According to ωB97X-D3(BJ), gaseous Ta(OH)3⁻ (doublet, anion of: trihydroxotantalum) (remark: the ion is at best metastable) has a min. Ta-O distance (centre to ligand) of 1.957 Å, a longest Ta(center)–O(ligand) distance of 1.985 Å, a smallest angle between two Ta–O bonds at the same Ta atom of 112 deg and a maximum bond angle θ(O-Ta-O) of 133 deg.

At the ωB97X-D3(BJ) level, gaseous TaO(OMe)⁻ (doublet, anion of: methoxooxotantalum) shows a min. Ta-O distance (centre to ligand) of 1.746 Å, a longest Ta(center)–O(ligand) distance of 1.947 Å and an angle subtended at Ta by two O atoms of 126 deg.

According to ωB97X-D3(BJ), gaseous Ta(OEt)5 (name: pentaethoxotantalum) has a min. Ta-O distance (centre to ligand) of 1.910 Å, a longest Ta(center)–O(ligand) distance of 1.920 Å, a smallest angle between two Ta–O bonds at the same Ta atom of 86 deg and a maximum bond angle θ(O-Ta-O) of 173 deg.

At the r2SCAN level, LiTaO3 (R3c) (LiNbO3-type structure, in compression along [0001], other stresses relaxed) (remark: past the first instability in r2SCAN) shows a shortest Ta–O bond length at peak stress among bonds present in the unstrained crystal of 1.94 Å, a maximum Ta–O bond length at peak stress (bonds as defined in the unstrained crystal) of 2.11 Å, a shortest Li–O bond length at peak stress among bonds present in the unstrained crystal of 1.93 Å and a maximum Li–O bond length at peak stress (bonds as defined in the unstrained crystal) of 1.97 Å.

At the ωB97X-D3(BJ) level, gaseous TaO(OH)⁺ (doublet, cation of: hydroxooxotantalum) shows a min. Ta-O distance (centre to ligand) of 1.673 Å, a longest Ta(center)–O(ligand) distance of 1.820 Å and an angle subtended at Ta by two O atoms of 106 deg.

According to ωB97X-D3(BJ), gaseous Ta(OEt)4⁻ (singlet, anion of: tetraethoxotantalum) has a min. Ta-O distance (centre to ligand) of 1.945 Å, a longest Ta(center)–O(ligand) distance of 1.968 Å, a smallest angle between two Ta–O bonds at the same Ta atom of 88 deg and a maximum bond angle θ(O-Ta-O) of 172 deg.